DFT results

formula	system	functional	length of the shortest H–Zr bond at the defect center in a supercell of 72 lattice sites with single-k-point sampling [Å]
monoclinic ZrO2	oxygen-site chlorine complexed with the hydrogen interstitial (Cl_O–H_i), charge -1, at a 3-fold site of O, C1 symmetry	PBEsol at r²SCAN's lattice	1.957